DFT results

BaMgPt₂Ga₂ in C2/m | r²SCAN | density of electronic states g(E) within roughly 0.4 eV on either side of the Fermi level 0.422 states/eV per atom
Ba₄Li₃AgHf₂S₁₀ in P1 | PBE0 (remark: doubtful: it includes the strain energy of another functional's geometry) | ΔH_mix relative to Ba₂Li₂HfS₅ (C2/m) and Ba₂Ag₂HfS₅ (C2/m) -0.169 meV per atom
CsLiCdTe₂ in I-4m2 | PBEsol | direction-averaged hole mass m_h (harmonic mean) 0.412 m0 | G_Hill 12.42 GPa | Young's modulus (Voigt–Reuss–Hill average) 30.96 GPa | elastic stiffness constant C11 45.39 GPa | elastic stiffness constant C12 7.97 GPa
ZrCuSiP in P4/nmm, Fe-on-Cu substitution, 1 in 8 | r²SCAN | near-E_F spin polarization -24.24 % | net spin magnetisation per cell 2.502 Bohr magnetons | highest spin moment of any atom 2.380 Bohr magnetons
(010)-oriented Na₂TlAs surface in P2₁/m, 11.3 Å film | HSE06 | avg. NN distance r_NN 2.921 Å | extent of the slab's atomic coordinates along the surface normal 9.446 Å | minimum distance between any two atoms 2.812 Å
NbCrN in P4/nmm, Se substituting for N, 1 in 8 | r²SCAN | density of electronic states g(E) within roughly 0.4 eV on either side of the Fermi level 0.413 states/eV per atom
TaNb4Mo5 in P4/mmm, (110) surface, 9.0 Å film | PBEsol | specific surface energy 2.86 J/m2
YCuP, (11-20) film, about 8 Å thick (on the ordered crystal's own axes), with Au for the outermost Cu | rev-vdW-DF2 | density of electronic states g(E) within roughly 0.2 eV on either side of the Fermi level 0.529 states/eV per atom